Simulation summary

## Ga$_4$Al$_4$Te$_3$Se$_5$ (space group P3m1), P$_{\mathrm{Te}}$ (site 1 of 3), 1 in 9
HISS results
remark: doubtful
total magnetic moment per cell: 1 μB

## FeIr$_2$Ni$_8$ (space group C2/m), (110)-oriented surface, 6.8 Å film
vdW-DF results
remark: doubtful: it includes the strain energy of another functional's geometry
surface energy γ: 2.43 J m-2

## Ti$_3$W$_3$Al$_2$C$_4$ (space group P3m1)
r2SCAN+SOC results
N(E) within ~0.4 eV of E$_F$: 0.445 states/eV per atom

## LaAuAs (space group P3m1), neutral V$_{\mathrm{La}}$, 27-atom cell
MGGAC results
N(E) within ~0.4 eV of E$_F$: 0.453 states/eV per atom

## In$_3$SeF$_7$, O$_{\mathrm{F}}$ (site 1 of 3) in a sheet, 1 in 21
GGA-PBEsol results
substitution energy: 2.95 eV

## BaPtTe (space group P6$_3$/mmc), (11$\bar{2}$0)-oriented surface, 6.9 Å film
MGGAC results
VBM depth below vacuum: 3.67 eV

## CsRb4I5 (space group Immm)
HSE results
calculated width of the largest electronic gap close to E$_F$: 4.789 eV
calculated HOMO-LUMO gap: 4.789 eV

## BaSrRhO3 (space group C2/m), S substituting for O (site 2 of 3), 1 in 18
GGA-PBEsol results
N(E) within ~0.4 eV of E$_F$: 0.400 states/eV per atom